{"compound": "LiScPb2O6", "space_group": "No. 146", "system": "+1.6% uniaxial strain along [11-20], other dimensions held", "method": "r²SCAN", "lowest optical phonon at the zone centre (negative if imaginary) [cm⁻¹]": 119.8, "mean electronic relative permittivity": 5.643, "long-wavelength refractive index (mean over directions)": 2.376}
{"compound": "EuC2 (europium dicarbide)", "space_group": "No. 139", "method": "r²SCAN", "lowest optical phonon at the zone centre (negative if imaginary) [cm⁻¹]": 229.4}
{"compound": "ordered Mg0.25Hg0.75Se", "space_group": "No. 215", "method": "LDA", "lowest optical phonon at the zone centre (negative if imaginary) [cm⁻¹]": 16.64}
{"compound": "MgPb2I6", "space_group": "No. 12", "method": "r2SCAN+rVV10", "lowest optical phonon at the zone centre (negative if imaginary) [cm⁻¹]": 15.14}
{"compound": "Sc2S2Se", "space_group": "No. 71", "method": "HSE", "lowest optical phonon at the zone centre (negative if imaginary) [cm⁻¹]": 74.04}
{"compound": "LiRuCl6", "space_group": "No. 148", "method": "r²SCAN", "remark": "not the ground state", "lowest optical phonon at the zone centre (negative if imaginary) [cm⁻¹]": 88.97}
{"compound": "ordered TaWS3.5Se0.5", "space_group": "No. 156", "method": "r2SCAN+D3(BJ)", "lowest optical phonon at the zone centre (negative if imaginary) [cm⁻¹]": 15.39}
{"compound": "PbMgSSe", "space_group": "No. 12", "method": "PET-OMat-S (machine-learned potential)", "lowest optical phonon at the zone centre (negative if imaginary) [cm⁻¹]": 31.44}
{"compound": "Ti3Co2Ag3", "space_group": "No. 189", "method": "PET-OMat-S (machine-learned potential)", "lowest optical phonon at the zone centre (negative if imaginary) [cm⁻¹]": 47.41}
{"compound": "Y3InN", "space_group": "No. 221", "system": "+1.5% biaxial strain in the (001) plane", "method": "r²SCAN", "lowest optical phonon at the zone centre (negative if imaginary) [cm⁻¹]": 107.1, "resistivity from phonons at 300 K (in the basal plane) [μΩ cm]": 26.59, "resistivity from phonons at 300 K (along c) [μΩ cm]": 27.35, "electron-phonon coupling constant λ": 0.219, "electrons' mean free path at 300 K [nm]": 9.185}
{"compound": "CdSnF6", "space_group": "No. 149", "system": "on the lattice of MgSnF6", "method": "GGA-PBEsol", "lowest optical phonon at the zone centre (negative if imaginary) [cm⁻¹]": 53.60, "mean electronic relative permittivity": 2.558, "long-wavelength refractive index (mean over directions)": 1.599, "birefringence (extraordinary less ordinary index)": 0.008}
{"compound": "LaPdGaAl", "space_group": "No. 160", "method": "PET-OMAD-S (machine-learned potential)", "lowest optical phonon at the zone centre (negative if imaginary) [cm⁻¹]": 80.97}
{"compound": "NaRa2O6Br", "space_group": "No. 225", "method": "HSE", "lowest optical phonon at the zone centre (negative if imaginary) [cm⁻¹]": 91.13}
{"compound": "CuGaI4", "space_group": "No. 82", "system": "at 2 GPa", "method": "CHGNet 0.3.0+D3(BJ) (machine-learned potential)", "lowest optical phonon at the zone centre (negative if imaginary) [cm⁻¹]": 41.67}
{"compound": "SrSF6", "space_group": "No. 5", "method": "GGA-PBEsol", "lowest optical phonon at the zone centre (negative if imaginary) [cm⁻¹]": 52.34, "mean electronic relative permittivity": 2.365, "long-wavelength refractive index (mean over directions)": 1.538}
{"compound": "FeSi-type RuSi", "space_group": "P213", "system": "-0.5% uniaxial strain along [110]", "method": "GGA-PBEsol", "lowest optical phonon at the zone centre (negative if imaginary) [cm⁻¹]": 163.7}
{"compound": "TaMn4Ru", "space_group": "No. 216", "system": "-1% biaxial strain in the (111) plane", "method": "MACE-MPA-0 (machine-learned potential)", "lowest optical phonon at the zone centre (negative if imaginary) [cm⁻¹]": -40.06}
{"compound": "Ti2ZnN", "space_group": "No. 194", "system": "+2.4% uniaxial strain along [1-100]", "method": "MACE-MPA-0 (machine-learned potential)", "lowest optical phonon at the zone centre (negative if imaginary) [cm⁻¹]": 68.10}
{"compound": "HfTiN2S", "space_group": "No. 107", "system": "+1% biaxial strain in the (001) plane, other dimensions held", "method": "LC-ωPBE+SOC", "lowest optical phonon at the zone centre (negative if imaginary) [cm⁻¹]": 63.07}
{"compound": "BaSrSnO4", "space_group": "No. 63", "method": "rigid-ion Morse (force field)", "lowest optical phonon at the zone centre (negative if imaginary) [cm⁻¹]": 79.62}
{"compound": "NbPt", "space_group": "No. 10", "method": "HISS", "lowest optical phonon at the zone centre (negative if imaginary) [cm⁻¹]": 87.38}
{"compound": "YPt2Al3", "space_group": "No. 191", "method": "vdW-DF3-opt2", "lowest optical phonon at the zone centre (negative if imaginary) [cm⁻¹]": 99.21}
{"compound": "M'-yttrium tantalate", "space_group": "No. 13", "system": "+1% biaxial strain in the (100) plane", "method": "GGA-PBEsol", "lowest optical phonon at the zone centre (negative if imaginary) [cm⁻¹]": 115.2, "mean electronic relative permittivity": 4.671, "long-wavelength refractive index (mean over directions)": 2.161}
{"compound": "MgHfAu2Si2", "space_group": "P-6m2", "method": "GGA-PBEsol", "lowest optical phonon at the zone centre (negative if imaginary) [cm⁻¹]": 82.08}